First-principles data

- the reaction CH3CH2CH2C* → CH3CH2CHC* + H* on Al/Ru-terminated RuAl(110): optB88-vdW//rev-vdW-DF2 (remark: the same calculation in rev-vdW-DF2 missed its lab check) forward activation barrier from the adsorbed reactant 0.60 eV
- elementary step *CH3NCH2 → *CH3NCH + *H over Sc/Si-terminated ScSi(010) (lattice parameters ordered c < a < b): rev-vdW-DF2 (remark: this method missed its lab check) forward activation barrier from the adsorbed reactant 0.72 eV, TS energy vs. gas-phase reactant -1.02 eV
- reaction Al(N(CH3)2)Cl* → AlCl* + N(CH3)2* on Al/Cu-terminated η2-CuAl(001) (axes b < c < a): r2SCAN+rVV10//rev-vdW-DF2 (remark: the same calculation in rev-vdW-DF2 missed its lab check) forward activation barrier from the adsorbed reactant 1.59 eV
- the reaction RhH(CO)4* → Rh(CO)4* + H* on Rh(111) precovered with 7.9 CO per nm², 1.01 nm² cell: rev-vdW-DF2 (remark: this method missed its lab check on clean surfaces' barriers; a bond is so stretched that an adsorbate may be little more than its pieces; a ligand is bound by another atom than usual; a pose with a barely broken bond is lower; an adsorbed state may be short-lived; only an estimate, as no saddle converged) forward activation barrier from the adsorbed reactant 0.16 eV
- CH3CHCH(a) → CH3CCH(a) + H(a) on the Al-terminated (10-11) face of Ni2Al3: r2SCAN+rVV10//rev-vdW-DF2 (remark: the same calculation in rev-vdW-DF2 missed its lab check) forward activation barrier from the adsorbed reactant 0.48 eV
- the reaction CHCHCHCHC* → CCHCHCHC* + H* on Al/Cu-terminated θ-CuAl2(101): rev-vdW-DF2 (remark: this method missed its lab check; the surface itself rearranges) forward activation barrier from the adsorbed reactant 1.30 eV
- decomposition of Ni(PF3)4* to Ni(PF3)3* + PF3* on CH3CH(CH2)CH3-covered Al/Ni-terminated NiAl(110) at 1.8 CH3CH(CH2)CH3/nm², 1.64 nm² cell: RPBE//rev-vdW-DF2 (remark: only an estimate, as no saddle converged; the reactant is unbound in this method, so this means little) forward activation barrier from the adsorbed reactant 2.43 eV
- Ti(C6H6)2* → Ti(C6H6)* + C6H6* on TiSi2(021) (C49, Si-term., a < c < b): optB88-vdW//rev-vdW-DF2 (remark: the same calculation in rev-vdW-DF2 missed its lab check; the path may rise further; only an estimate, as no saddle converged) forward activation barrier from the adsorbed reactant 0.21 eV, TS energy vs. gas-phase reactant -0.80 eV
- reaction Ru(dmbd)(CO)3* → Ru(CO)3* + dmbd* on Ru(0001) precovered with 10.1 H per nm², 1.59 nm² cell, dmbd: 2,3-dimethylbutadiene: optB88-vdW//rev-vdW-DF2 (remark: the same calculation in rev-vdW-DF2 missed its lab check on clean surfaces' barriers; a ligand is bound by another atom than usual; the search may have missed a lower arrangement of the layer; a lower path may have been missed; only an estimate, as no saddle converged) forward activation barrier from the adsorbed reactant 0.79 eV
- MoOCl3(a) → MoCl3(a) + O(a) on the Mo(110) surface with a preadsorbed silicon density of 10.7 atoms/nm², 1.12 nm² cell: optB88-vdW//rev-vdW-DF2 (remark: the same calculation in rev-vdW-DF2 missed its lab check on clean surfaces' barriers; the surface itself rearranges; only an estimate, as no saddle converged) forward activation barrier from the adsorbed reactant 0.19 eV, TS energy vs. gas-phase reactant -2.20 eV, transition-state energy relative to that on the clean surface, both referenced to the gas phase 2.55 eV
- SiH2I2* dissociating into SiHI2* and H* on Ru/Si-terminated RuSi (CsCl type) (110) precovered with 2.1 trimethylenemethane per square nanometre, 0.97 nm² cell, tmm: trimethylenemethane: rev-vdW-DF2 (remark: this method missed its lab check on clean surfaces' barriers; the surface itself rearranges; the layer rearranges into a higher form than its reference, and a lower one may exist; it may split as it lands; the barrier may be too low, as DFT didn't follow the whole path) forward activation barrier from the adsorbed reactant 0.11 eV
- the reaction TaI* → Ta* + I* on Si-terminated TaSi2(10-12) precovered with 15.7 Si per nm², 1.53 nm² cell: r2SCAN+rVV10//rev-vdW-DF2 (remark: the same calculation in rev-vdW-DF2 missed its lab check on clean surfaces' barriers; the surface itself rearranges; the layer rearranges into a lower form than its reference; counts from the reactant's rearranged layer; the top may be too high, as its layer is in a higher form than the reactant's; the layer is metastable) forward activation barrier from the adsorbed reactant 0.98 eV
- dissociation of adsorbed cyclo[CH(SiI)CHCHCHCH] into adsorbed Cp and adsorbed SiI on Mo/Si-terminated tetragonal MoSi2(110): r2SCAN+rVV10//rev-vdW-DF2 (remark: the same calculation in rev-vdW-DF2 missed its lab check; the saddle has no imaginary mode on a rigid slab; the barrier may be too low, as DFT didn't follow the whole path; a much lower path may exist) forward activation barrier from the adsorbed reactant 1.28 eV
- the reaction Ir(C2H4)2(Cp)* → Ir(C2H4)(Cp)* + C2H4* on Ir(111) precovered with 1.9 (Cp) per nm², 1.61 nm² cell: rev-vdW-DF2 (remark: this method missed its lab check on clean surfaces' barriers; the layer has a lower arrangement that the search missed; the barrier may be too high, as the path starts above the reactants' lowest state) forward activation barrier from the adsorbed reactant 1.35 eV, TS energy vs. gas-phase reactant 0.35 eV
- decomposition of adsorbed CH2NN to adsorbed CH2 and adsorbed N2 on the Pt(111) surface: optB88-vdW//rev-vdW-DF2 (remark: the same calculation in rev-vdW-DF2 missed its lab check) forward activation barrier from the adsorbed reactant 0.39 eV
- surface reaction SiH2I2_ad → SiHI2_ad + H_ad on Si-terminated Mo3Si(110) in the presence of 17.0 coadsorbed O per nm², 1.35 nm² cell: optB88-vdW//rev-vdW-DF2 (remark: the same calculation in rev-vdW-DF2 missed its lab check on clean surfaces' barriers; the surface itself rearranges; the layer rearranges into a lower form than its reference; it may split as it lands; the layer has a lower arrangement that the search missed; the barrier may be too high, as the path starts above the reactants' lowest state; the saddle has no imaginary mode on a rigid slab; counts from the reactant's rearranged layer; the top may be too high, as its layer is in a higher form than the reactant's; the search may have missed a lower arrangement of the layer; may include a further rebuilding of the surface; the saddle is mainly another motion than the bond's breaking) forward activation barrier from the adsorbed reactant 1.30 eV